Simulation summary

| Crystal | Space group | System | Method | Result |
|---|---|---|---|---|
| rock-salt NbC | Fm-3m | (001) surface, 13.4 Å film | DFT-PBE | avg. NN distance rNN 2.183 Å; vertical distance between the film's topmost and bottommost nuclei 11.30 Å; smallest interatomic separation 2.074 Å |
| wolframite-type MgO4W | P2/c, #13 | (010) slab, 5.8 Å thick layer | DFT-PBE | avg. NN distance rNN 1.852 Å; vertical distance between the film's topmost and bottommost nuclei 4.408 Å; smallest interatomic separation 1.787 Å |
| ZrTiSi4 | F222 | (110) surface, 4.3 Å film | DFT-PBE | avg. NN distance rNN 2.479 Å; vertical distance between the film's topmost and bottommost nuclei 3.062 Å; smallest interatomic separation 2.403 Å |
| Ni3Ru | Pmmn, #59 | (100) slab, 8.2 Å thick layer | DFT-PBEsol | avg. NN distance rNN 2.459 Å; vertical distance between the film's topmost and bottommost nuclei 6.103 Å; smallest interatomic separation 2.437 Å |
| MoTaW | Fmm2, #42 | (010) slab, 4.5 Å thick layer | DFT-PBEsol | avg. NN distance rNN 2.599 Å; vertical distance between the film's topmost and bottommost nuclei 2.313 Å; smallest interatomic separation 2.526 Å |
| CNbTa | P3m1, #156 | (11-20) slab, 6.2 Å thick layer | DFT-r2SCAN | avg. NN distance rNN 2.110 Å; vertical distance between the film's topmost and bottommost nuclei 4.583 Å; smallest interatomic separation 2.076 Å |
| rock-salt NZr | - | (110) slab, 9.6 Å thick layer | DFT-PBEsol | avg. NN distance rNN 2.200 Å; vertical distance between the film's topmost and bottommost nuclei 7.881 Å; smallest interatomic separation 2.157 Å |
| CdHg2Te3 | Imm2, #44 | (010) slab, 6.9 Å thick layer | DFT-PBEsol | avg. NN distance rNN 2.774 Å; vertical distance between the film's topmost and bottommost nuclei 4.963 Å; smallest interatomic separation 2.759 Å |
| C3NTi4 | R-3m, #166 | (11-20) slab, 4.5 Å thick layer | DFT-PBEsol | avg. NN distance rNN 2.086 Å; vertical distance between the film's topmost and bottommost nuclei 3.083 Å; smallest interatomic separation 2.035 Å |
| C3PbSi3Sn | R3m, #160 | free-standing 2D crystal, 2-layer-thick film | rev-vdW-DF2 | avg. NN distance rNN 2.061 Å; distance between the outermost atomic planes 25.03 Å; average spacing between neighboring layers 14.36 Å |
| InSb | - | (110) slab, 4.6 Å thick layer | DFT-r2SCAN | avg. NN distance rNN 2.793 Å; vertical distance between the film's topmost and bottommost nuclei 2.950 Å; smallest interatomic separation 2.793 Å |
| Ba4In2S5Te2 | P4/mbm, #127 | (100) slab, 12.7 Å thick layer | DFT-PBE | avg. NN distance rNN 2.760 Å; vertical distance between the film's topmost and bottommost nuclei 11.58 Å; smallest interatomic separation 2.437 Å |